Computed values

At the HSE level, a Ga vacancy adjacent to Ga-site Mn in gallium nitride (charge 0, spin 5/2, about Cs symmetry, nucleus: Ga with 4 N at 1.95 Å, 3.19 Å from the atom with the most spin, mean of 2 alike) (remark: may be spin-contaminated; the isotropic part lacks core polarization) shows an isotropic ⁶⁹Ga hyperfine coupling a of 8.78 MHz and an axial ⁶⁹Ga hyperfine coupling b (A∥ = a + 2b) of 0.61 MHz.